harmonic transition-state theory on RPBE//rev-vdW-DF2 gives CH3OH* dissociation to CH2OH* and H* on the Ru(0001) surface at a Cp precoverage of 1.9 nm⁻² (1.59 nm² of surface per periodic cell) (remark: the reactant is unbound in this method, so this means little) a log10 k_fwd (s⁻¹) at 200 °C of 4.6, a log10 k_fwd (s⁻¹) at 300 °C of 5.9 and a log10 k_fwd (s⁻¹) at 400 °C of 6.9. harmonic transition-state theory on optB88-vdW//rev-vdW-DF2 gives cyclo[C(CH2CH3)(O)CHCCCH](ads) → CH3CH2C(O)CHCCCH(ads) on Ir(100) (remark: the same calculation in rev-vdW-DF2 missed its lab check on barriers) a log10 k_fwd (s⁻¹) at 200 °C of 4.0, a log10 k_fwd (s⁻¹) at 300 °C of 5.7, a log10 k_fwd (s⁻¹) at 400 °C of 6.9 and a 300 °C reverse rate constant, log10(k/s⁻¹) of 0.9.